C in Al1Ga35N36
functional: HSE06 multiphonon capture (equal parabolas, linear coupling) plus radiative capture
log10(h⁺ capture coeff.): -6.69 cm³/s

Ba–S in Al15Ga21N36
functional: HSE06 multiphonon capture (equal parabolas, linear coupling) plus radiative capture
log10(h⁺ capture coeff.): -11.1 cm³/s

GaN:Zn
functional: VASP (PBE+U)
log10(h⁺ capture coeff.): -4.74 cm³/s
Cn,rad: 0.826 10⁻¹³ cm³/s

Al16Ga20N36:Ba
functional: HSE06 multiphonon capture (equal parabolas, linear coupling) plus radiative capture
log10(h⁺ capture coeff.): -12.0 cm³/s

Al14Ga22N36:Zn
functional: HSE06 multiphonon capture (equal parabolas, linear coupling) plus radiative capture
log10(h⁺ capture coeff.): -5.58 cm³/s